ZnGa₁₂Al₆ (No. 148) was studied in r²SCAN, where its magnitude of the Al quadrupole coupling constant equals 4.87 MHz and its highest NQR transition frequency for Al equals 1.39 MHz. Within HSE, Cs₂CeCl₄F₂ (No. 12) is found to have a calculated energy gap of 3.41 eV.